| crystal | space group | system | theory | work function [eV] |
|---|---|---|---|---|
| Sc5As4Te | Immm | (1 0 5) slab | DFT (LDA) | 4.12 |
| Ba3MgO | Pm-3m | (2 1 0) slab | r²SCAN+rVV10 | 2.45 |
| Zr3Ni4Ge4 | Immm | (1 2 1) slab, spin-paired calculation | DFT (r2SCAN) | 4.32 |
| BaAgIn4 | Cmcm | (1 5 0) slab | DFT (r2SCAN) | 3.44 |
| Cs3Hg4 | Immm | (0 0 1) slab | r²SCAN+rVV10 | 1.81 |
| Y2ReAl3 | R-3m | (11-20) slab | r²SCAN+rVV10 | 3.95 |
| scheelite-type EuMoO4 | - | (1 1 4) slab | r²SCAN+U+rVV10 | 4.09 |
| CaIn2P2 | P63/mmc | (10-10) surface | r²SCAN+rVV10 | 3.48 |
| Ag8GaAl2 | C2/m | (1 1 2) slab | DFT (r2SCAN) | 4.59 |
| ScHf4TaGe4 | P4/m | (1 1 0) slab | DFT (PBEsol) | 4.23 |
| PrPdIn5 | P4/mmm | (113) surface | DFT (r2SCAN) | 3.91 |
| La3Pd4 | R-3 | (14-50) slab | DFT (r2SCAN) | 3.01 |